Crystal, Space group, Functional, Result
Zr3Ru3SiAs2, P-62m, r2SCAN, net spin moment 0.00 μB/atom
YCd2In, #225, "r2SCAN, from the Fermi surface", mean free-carrier plasma frequency ω_pl 3.93 eV